Within r2SCAN, YCuZnSi2 (space group I-4m2, #119) is found to have a reflectivity for light of wavelength 450 nm of 51 %, a reflectivity for light of wavelength 550 nm of 49 %, a reflectivity for light of wavelength 633 nm of 51 % and a reflectivity for light of wavelength 650 nm of 51 %.

Within r2SCAN, Fe6AlGe (space group P4/mmm, #123) is found to have a reflectivity for light of wavelength 450 nm of 50 %, a reflectivity for light of wavelength 550 nm of 51 %, a reflectivity for light of wavelength 633 nm of 56 % and a reflectivity for light of wavelength 650 nm of 56 %.

Within r2SCAN, Ti3WB4 (space group Pm, #6) is found to have a reflectivity for light of wavelength 450 nm of 48 %, a reflectivity for light of wavelength 550 nm of 50 %, a reflectivity for light of wavelength 633 nm of 50 % and a reflectivity for light of wavelength 650 nm of 50 %.

Within r2SCAN, Mo2Pd6Pt (space group C2/m, #12) is found to have a reflectivity for light of wavelength 450 nm of 68 %, a reflectivity for light of wavelength 550 nm of 67 %, a reflectivity for light of wavelength 633 nm of 66 % and a reflectivity for light of wavelength 650 nm of 66 %.

ScTi2V (space group P4/mmm, #123) was studied in r2SCAN, where its reflectivity for light of wavelength 450 nm equals 50 %, its reflectivity for light of wavelength 550 nm equals 49 %, its reflectivity for light of wavelength 633 nm equals 49 % and its reflectivity for light of wavelength 650 nm equals 49 %.

Within r2SCAN, Y2ScGa9 (space group P4/mmm) is found to have a reflectivity for light of wavelength 450 nm of 70 %, a reflectivity for light of wavelength 550 nm of 72 %, a reflectivity for light of wavelength 633 nm of 69 % and a reflectivity for light of wavelength 650 nm of 69 %.

LaMg11 (space group I41/amd, #141) was studied in r2SCAN, where its reflectivity for light of wavelength 450 nm equals 77 %, its reflectivity for light of wavelength 550 nm equals 74 %, its reflectivity for light of wavelength 633 nm equals 78 % and its reflectivity for light of wavelength 650 nm equals 78 %.

Sc2WNi9 (space group P4/mmm) was studied in r2SCAN, where its reflectivity for light of wavelength 450 nm equals 62 %, its reflectivity for light of wavelength 550 nm equals 64 %, its reflectivity for light of wavelength 633 nm equals 61 % and its reflectivity for light of wavelength 650 nm equals 61 %.

Within r2SCAN+rVV10, La3GaO (space group Pm-3m, #221) is found to have a reflectivity for light of wavelength 450 nm of 62 %, a reflectivity for light of wavelength 550 nm of 58 %, a reflectivity for light of wavelength 633 nm of 66 % and a reflectivity for light of wavelength 650 nm of 66 %.

Pd5AgGa (space group P4/mmm, #123) was studied in r2SCAN, where its reflectivity for light of wavelength 450 nm equals 52 %, its reflectivity for light of wavelength 550 nm equals 57 %, its reflectivity for light of wavelength 633 nm equals 60 % and its reflectivity for light of wavelength 650 nm equals 61 %.

Ti3GaCN (space group P-3m1, #164) was studied in r2SCAN, where its reflectivity for light of wavelength 450 nm equals 51 %, its reflectivity for light of wavelength 550 nm equals 53 %, its reflectivity for light of wavelength 633 nm equals 53 % and its reflectivity for light of wavelength 650 nm equals 53 %.

Within r2SCAN, Rh3PtSi2 (space group Pmc21, #26) is found to have a reflectivity for light of wavelength 450 nm of 49 %, a reflectivity for light of wavelength 550 nm of 52 %, a reflectivity for light of wavelength 633 nm of 53 % and a reflectivity for light of wavelength 650 nm of 53 %.

Sc4Ir3In (space group P4/mmm) was studied in r2SCAN, where its reflectivity for light of wavelength 450 nm equals 34 %, its reflectivity for light of wavelength 550 nm equals 37 %, its reflectivity for light of wavelength 633 nm equals 51 % and its reflectivity for light of wavelength 650 nm equals 53 %.

Within r2SCAN, MgZr2Zn2 (space group P4/mbm, #127) is found to have a reflectivity for light of wavelength 450 nm of 50 %, a reflectivity for light of wavelength 550 nm of 56 %, a reflectivity for light of wavelength 633 nm of 60 % and a reflectivity for light of wavelength 650 nm of 60 %.

Within r2SCAN, ScAuZn2 (space group Fm-3m, #225) is found to have a reflectivity for light of wavelength 450 nm of 37 %, a reflectivity for light of wavelength 550 nm of 51 %, a reflectivity for light of wavelength 633 nm of 54 % and a reflectivity for light of wavelength 650 nm of 54 %.

Lu2AlSi2 (space group Immm, #71) was studied in r2SCAN, where its reflectivity for light of wavelength 450 nm equals 50 %, its reflectivity for light of wavelength 550 nm equals 50 %, its reflectivity for light of wavelength 633 nm equals 52 % and its reflectivity for light of wavelength 650 nm equals 52 %.